At the rev-vdW-DF2 level, atomically adsorbed chlorine on N(CH<sub>3</sub>)<sub>2</sub>-covered TaSi<sub>2</sub>(10-12) (Si-terminated, initial N(CH<sub>3</sub>)<sub>2</sub> coverage 3.9/nm²) (in-plane cell area 1.53 nm²) shows a nearest-neighbour Cl_ads–Si_surf distance of 2.29 Å and a nearest-neighbour Cl_ads–Ta_surf distance of 2.68 Å.